Compound & Case & Theory & Remark & Thermodynamic threshold energy at 0 K [eV] \\
\hline
the gas-phase dissociative ionization e⁻ + Rh(MeCp)(C4H6) → Rh(C4H6)⁺ + MeCp + 2 e⁻ & ligand: butadiene & PBE0-D3(BJ)//ωB97X-D3(BJ) & not checked against measurements & 10.48 \\
e + SFBr → F + SBr+ + 2e (dissociative ionization, gas phase) & - & ωB97M-V//ωB97X-D3(BJ) & not checked against measurements & 12.89 \\
the gas-phase ion-pair formation e⁻ + MoCpCl(CO) → MoCp(CO)⁺ + Cl⁻ + e⁻ & - & PBE0-D3(BJ)//ωB97X-D3(BJ) & not checked against measurements & 7.38 \\
dissociation of an isolated SbCl₄ molecule into SbCl₃ and Cl⁻ upon capture of a free electron & - & r2SCAN-D4//ωB97X-D3(BJ) & not checked against measurements & -2.47 \\
CuCl⁻ + H₂O⁺ ion-pair channel of gas-phase CuCl(OH₂) under electron impact & - & ωB97M-V//ωB97X-D3(BJ) & not checked against measurements & 12.34 \\
dipolar dissociation (DD) channel e⁻ + Cr(OH)₂ → [OH]⁻ + [Cr(OH)]⁺ + e⁻ (gas phase) & - & CCSD(T)//ωB97X-D3(BJ) & not checked against measurements & 10.08 \\
dissociative attachment of a free electron to HfH₂Cl (gas phase, products HfH₂⁻ and Cl) & - & CCSD(T)//ωB97X-D3(BJ) & not checked against measurements & 4.71 \\
the gas-phase dissociative electron attachment e⁻ + NiMe2 → NiMe⁻ + CH3 & - & B2GP-PLYP-D3(BJ)//ωB97X-D3(BJ) & not checked against measurements; a ground state's spin is unsure & 1.60 \\
Si(OH) + O⁺ + 2e⁻ channel in the electron ionization of gas-phase SiO(OH) & - & B2GP-PLYP-D3(BJ)//ωB97X-D3(BJ) & not checked against measurements & 19.33 \\
gas-phase dissociative electron attachment e⁻ + NbEtF4 → NbF4⁻ + C2H5 & - & r2SCAN-D4//ωB97X-D3(BJ) & not checked against measurements & 0.87 \\
the gas-phase ion-pair formation e⁻ + AlCl(OSiMe3) → Al(OSiMe3)⁺ + Cl⁻ + e⁻ & - & r2SCAN-D4//ωB97X-D3(BJ) & not checked against measurements & 8.02 \\
gas-phase dissociative ionization e⁻ + InH2(OMe) → InH2⁺ + OCH3 + 2 e⁻ & - & ωB97M-V//ωB97X-D3(BJ) & not checked against measurements & 9.95 \\
gas-phase dissociative ionization e⁻ + TeH(iPr) → Te(iPr)⁺ + H + 2 e⁻ & - & B2GP-PLYP-D3(BJ)//ωB97X-D3(BJ) & not checked against measurements & 10.66 \\
the gas-phase ion-pair formation e⁻ + RuI3 → RuI2⁺ + I⁻ + e⁻ & - & PBE0-D3(BJ)//ωB97X-D3(BJ) & not checked against measurements; a ground state's spin is unsure & 7.45 \\
gas-phase dissociative ionization e⁻ + GaCl(OMe) → GaCl + OCH3⁺ (rearranged) + 2 e⁻ & - & PBE0-D3(BJ)//ωB97X-D3(BJ) & not checked against measurements & 8.75 \\
gas-phase dissociative electron attachment e⁻ + HfCp2Br2 → HfCpBr2⁻ + Cp & - & PBE0-D3(BJ)//ωB97X-D3(BJ) & not checked against measurements; a ground state's spin is unsure & 3.13 \\
the gas-phase dissociative ionization e⁻ + MgCl(SH) → Mg(SH)⁺ + Cl + 2 e⁻ & - & CCSD(T)//ωB97X-D3(BJ) & not checked against measurements & 12.05 \\
Sb(CF₃)⁻ + CF₃⁺ ion-pair channel of gas-phase Sb(CF₃)₂ under electron impact & - & ωB97M-V//ωB97X-D3(BJ) & not checked against measurements & 9.28 \\
the gas-phase dissociative electron attachment e⁻ + TaCl2(NMe2) → TaCl2⁻ + NMe2 & - & r2SCAN-D4//ωB97X-D3(BJ) & not checked against measurements; a ground state's spin is unsure & 2.71 \\
e + BiBr₂ → Br + BiBr+ + 2e (dissociative ionization, gas phase) & - & ωB97M-V//ωB97X-D3(BJ) & not checked against measurements & 10.23 \\
the gas-phase dissociative ionization e⁻ + GaFI2 → GaFI⁺ + I + 2 e⁻ & - & CCSD(T)//ωB97X-D3(BJ) & not checked against measurements & 10.90 \\
the gas-phase dissociative ionization e⁻ + AcOtBu → (CH3)3COC(O)CH2⁺ (rearranged) + H + 2 e⁻ & parent molecule: tert-butyl acetate & PBE0-D3(BJ)//ωB97X-D3(BJ) & - & 11.90 \\
gas-phase dissociative ionization e⁻ + Ni(CO)(PMe3) → Ni(PMe3) + CO⁺ + 2 e⁻ & - & PBE0-D3(BJ)//ωB97X-D3(BJ) & not checked against measurements; a ground state's spin is unsure & 16.28 \\
the gas-phase ion-pair formation e⁻ + NbF4(NHMe) → NbF3(NHMe)⁺ + F⁻ + e⁻ & - & PBE0-D3(BJ)//ωB97X-D3(BJ) & not checked against measurements & 9.13 \\